Calculated properties

r2SCAN+rVV10 shifted to the HSE06 gap run on AuInZrTe3 (P2_1/m) finished: calculated energy difference ΔE (absorption onset minus band gap) = 0.18 eV, threshold energy for direct absorption of 10 per micrometer = 1.33 eV, α_direct at λ = 589 nm = 40 per μm, ideal PCE at 0.5 μm absorber thickness (direct transitions only) = 2.8 %
r2SCAN+U shifted to the HSE06 gap run on CaV4O4(PO4)4 (P-1) finished: calculated energy difference ΔE (absorption onset minus band gap) = 0.16 eV, threshold energy for direct absorption of 10 per micrometer = 3.33 eV, α_direct at λ = 589 nm = 0.00 per μm, ideal PCE at 0.5 μm absorber thickness (direct transitions only) = 10.7 %